Task: estimate the MACE-MPA-0 (machine-learned potential) result for intermetallic NaPb₃ [P4/mmm] (remark: doubtful).
Answer: Hill shear modulus 12.13 GPa, Young's modulus (Voigt–Reuss–Hill average) 32.46 GPa, elastic stiffness coefficient c11 46.22 GPa, elastic stiffness coefficient c12 27.04 GPa, elastic stiffness coefficient c44 14.19 GPa and maximum zone-centre phonon frequency ω_max of the modelled cell 133.4 cm-1

Q: What does MACE-MPA-0 (machine-learned potential) give for intermetallic Fe₂CoPt [Amm2]?
A: The Hill shear modulus is 73.29 GPa and the Young's modulus (Voigt–Reuss–Hill average) is 195.5 GPa.

Task: estimate the PET-OMAD-S (machine-learned potential) result for ordered InP₀.₅Sb₀.₅ [P3m1].
Answer: Hill shear modulus 21.60 GPa, Young's modulus (Voigt–Reuss–Hill average) 56.66 GPa, elastic stiffness coefficient c11 81.83 GPa, elastic stiffness coefficient c12 34.15 GPa, elastic stiffness coefficient c13 31.81 GPa and elastic stiffness coefficient c33 92.63 GPa

Task: estimate the PET-OMat-S (machine-learned potential) result for NiCu2 [Fm-3m].
Answer: Hill shear modulus 20.55 GPa, Young's modulus (Voigt–Reuss–Hill average) 58.27 GPa, elastic stiffness coefficient c11 138.0 GPa, elastic stiffness coefficient c12 108.6 GPa, elastic stiffness coefficient c44 25.73 GPa and Hill-averaged Poisson ratio 0.418

Q: What does PET-OMAD-S (machine-learned potential) give for Nb3VC3Si [P3m1]?
A: The Hill shear modulus is 126.3 GPa, the Young's modulus (Voigt–Reuss–Hill average) is 319.5 GPa, the elastic stiffness coefficient c11 is 363.4 GPa, the elastic stiffness coefficient c12 is 136.0 GPa, the elastic stiffness coefficient c13 is 175.8 GPa and the elastic stiffness coefficient c33 is 341.5 GPa.

Q: What does SevenNet-0 (machine-learned potential) give for ScCu₂InO₄ (scandium copper indium oxide) [P312]?
A: The Hill shear modulus is 31.96 GPa, the Young's modulus (Voigt–Reuss–Hill average) is 88.56 GPa, the elastic stiffness coefficient c11 is 170.4 GPa, the elastic stiffness coefficient c12 is 80.89 GPa, the elastic stiffness coefficient c13 is 97.24 GPa and the elastic stiffness coefficient c33 is 325.4 GPa.

Task: estimate the PET-OMat-S (machine-learned potential) result for CoNi₄Si₁₀ (cobalt nickel silicide) [I4/m].
Answer: Hill shear modulus 45.52 GPa, Young's modulus (Voigt–Reuss–Hill average) 123.5 GPa, elastic stiffness coefficient c11 195.5 GPa, elastic stiffness coefficient c12 113.7 GPa, elastic stiffness coefficient c13 123.2 GPa and elastic stiffness coefficient c33 184.6 GPa

Task: estimate the PET-OMat-S (machine-learned potential) result for InGa₂As₂Sb [Imm2].
Answer: Hill shear modulus 28.07 GPa, Young's modulus (Voigt–Reuss–Hill average) 70.80 GPa, Hill-averaged Poisson ratio 0.261, calculated Vickers hardness (empirical relation) 4.238 GPa, polycrystalline longitudinal sound velocity 4.064 km s⁻¹ and polycrystalline shear wave velocity 2.310 km s⁻¹

Task: estimate the SevenNet-l3i5 (machine-learned potential) result for Ag₂ClF [P4/mmm].
Answer: Hill shear modulus 4.12 GPa, Young's modulus (Voigt–Reuss–Hill average) 11.99 GPa, elastic stiffness coefficient c11 49.03 GPa, elastic stiffness coefficient c12 40.12 GPa, elastic stiffness coefficient c13 42.56 GPa and elastic stiffness coefficient c33 75.71 GPa

Task: estimate the PET-OMAD-S (machine-learned potential) result for AuCu₃Sb₄ (gold copper antimonide) [P2/m].
Answer: Hill shear modulus 26.58 GPa and Young's modulus (Voigt–Reuss–Hill average) 72.58 GPa

Q: What does MACE-MPA-0 (machine-learned potential) give for Zn3O2Se [Imm2]?
A: The Hill shear modulus is 31.15 GPa and the Young's modulus (Voigt–Reuss–Hill average) is 84.16 GPa.

Task: estimate the DFT (PBEsol) result for cubic GeTiO₃.
Answer: Hill shear modulus 88.92 GPa, Young's modulus (Voigt–Reuss–Hill average) 231.8 GPa, elastic stiffness coefficient c11 343.6 GPa, elastic stiffness coefficient c12 123.3 GPa and elastic stiffness coefficient c44 77.05 GPa